Computed values

| Crystal | Case | Theory | Remark | Result |
|---|---|---|---|---|
| β-phase Ga2O3 (C2/m) at a doping level of 1.6×10²¹ cm⁻³ (Sn substituting for 4.17% of the Ga atoms) | neutral dopant in a periodic supercell, site coordinated by 6 O, undoped r2SCAN lattice parameters, C_s site symmetry, without SOC | HSE06 on r²SCAN geometries | this method missed its lab check; the Fermi level is uncertain | ε_F − ε_v 5.311 eV; increase in the optical absorption threshold energy 1.186 eV |
| an adatom of Co on free-standing monolayer 2H-MoTe2 | - | r²SCAN+rVV10 | the same atoms are lower as another defect; not checked against measurements | binding energy of the free neutral atom to the sheet (positive if bound) 2.03 eV |
| gas-phase dissociation InH2(SiMe3)⁺ (in loosely held pieces) → InH2⁺ + SiMe3 | - | ωB97M-V//ωB97X-D3(BJ) | not checked against measurements | 0 K dissociation energy 2.70 eV |
| EtOH adsorbed on bare rutile SnO2(110) | adsorbed without dissociation, 0.78/nm² | r²SCAN+rVV10 | depends on the slab's thickness | adsorbate binding energy E_b (more negative = stronger binding) -2.04 eV |